We ran PET-MAD-S 1.6 (machine-learned potential) on hexagonal SnAuPd6 (space group P-6m2) and found that its polycrystalline shear modulus in the Voigt-Reuss-Hill approximation is 45.90 GPa, its VRH-averaged elastic modulus E is 125.5 GPa, its elastic stiffness constant C11 is 225.4 GPa, its elastic stiffness constant C12 is 131.2 GPa, its elastic stiffness constant C13 is 113.3 GPa and its elastic stiffness constant C33 is 246.9 GPa.
We ran PBEsol on silver-site mercury in monoclinic AgIBr2 (space group C2/m) (1 in 8) (remark: doubtful) and found that its substitution energy E_sub is 0.19 eV.